Calculated properties

tetragonal ordered LiMg0.5Zn0.5As [P-4m2, no. 115], m/n superlattice, m = 2, n = 2
functional: r2SCAN
heat of formation: -0.8 eV/atom

trigonal Sr2CaTe3 [P-3m1, no. 164]
functional: PBEsol
heat of formation: -1.7 eV/atom

tetragonal CaAlNbIr2 [I-4m2, no. 119]
functional: PET-OMat-S (machine-learned potential)
heat of formation: -0.6 eV/atom

rhombohedral La6IrO12 [R-3, no. 148]
functional: PBEsol
heat of formation: -2.9 eV/atom

trigonal WV5N3 [P3m1, no. 156]
functional: HSE06
heat of formation: -0.8 eV/atom

SnSi3Ge2N8 [Pm]
functional: r2SCAN+D3(BJ)-ATM
remark: doubtful: it includes the strain energy of another functional's geometry
heat of formation: -0.6 eV/atom

BaLaZn2Ge2 [P-3m1]
functional: HSE06
heat of formation: -0.7 eV/atom

LaAu2AgZn2 [P-3m1]
functional: WC
heat of formation: -0.5 eV/atom

orthorhombic ordered HgS0.6Te0.4 [Imm2, no. 44]
functional: PET-OMat-S (machine-learned potential)
heat of formation: -0.1 eV/atom

TiNbSi2 [C2/m]
functional: r2SCAN
heat of formation: -0.4 eV/atom

TiCrRu5Ir [Amm2]
functional: PBEsol
heat of formation: -0.1 eV/atom

Hf2ZrAlC4 [Pmmm]
functional: SevenNet-l3i5 (machine-learned potential)
heat of formation: -0.5 eV/atom

zircon-type GdVO4
functional: PBEsol
heat of formation: -3.1 eV/atom

tetragonal TiPtAuLi [I-4m2, no. 119]
functional: WC
remark: doubtful: it includes the strain energy of another functional's geometry
heat of formation: -0.6 eV/atom

Ba2InAsO6 [Fm-3m]
functional: HSE06
heat of formation: -2.1 eV/atom

SrMgAgSn2 [I-4m2]
functional: MS0
remark: doubtful: it includes the strain energy of another functional's geometry
heat of formation: -0.5 eV/atom

orthorhombic Ba2CdF6 [Immm, no. 71]
functional: r2SCAN+rVV10
heat of formation: -3.6 eV/atom

rhombohedral Sr4N2HBr [R-3m, no. 166]
functional: PET-OMAD-S+D3(BJ) (machine-learned potential)
heat of formation: -1.2 eV/atom

K6AgAuO2 [P-6m2]
functional: r2SCAN
heat of formation: -0.7 eV/atom

tetragonal Zr2TaRh [P4/mmm, no. 123]
functional: r2SCAN
heat of formation: -0.4 eV/atom

orthorhombic Cu2ZnSnSe2S2 [Fmm2, no. 42], m/n superlattice, m = 1, n = 1
functional: PBEsol
heat of formation: -0.4 eV/atom

trigonal ordered Ga0.75Al0.25Sb [P3m1, no. 156]
functional: HSE06
remark: doubtful: it includes the strain energy of another functional's geometry
heat of formation: -0.2 eV/atom

rhombohedral CdGeO3 [R-3c, no. 167]
functional: r2SCAN
heat of formation: -1.6 eV/atom

trigonal Cd5ZnSe2Te4 [P3m1, no. 156]
functional: HSE06
heat of formation: -0.6 eV/atom

rhombohedral CoPtBr6 [R-3, no. 148]
functional: r2SCAN
heat of formation: -0.5 eV/atom

tetragonal Cd2PbZnSe4 [I-42m, no. 121]
functional: r2SCAN
heat of formation: -0.7 eV/atom

ScGe2BiSe5 [P3m1]
functional: LDA
heat of formation: -0.7 eV/atom

rhombohedral TiTa3Zr2N6 [R32, no. 155]
functional: BEEF-vdW
heat of formation: -1.3 eV/atom

trigonal ordered In3P0.5Sb0.5Bi2 [P3m1, no. 156]
functional: HSE06
remark: doubtful: it includes the strain energy of another functional's geometry
heat of formation: -0.1 eV/atom

PtO [P42/mmc]
functional: LDA
heat of formation: -0.5 eV/atom
experiment: formation enthalpy = -71.6 kJ/mol, or -0.371 eV/atom (298 K)

YZnNS [R-3m]
functional: rVV10
heat of formation: -1.0 eV/atom

rhombohedral CsRb2BiF6 [R3, no. 146]
functional: PBEsol
heat of formation: -2.6 eV/atom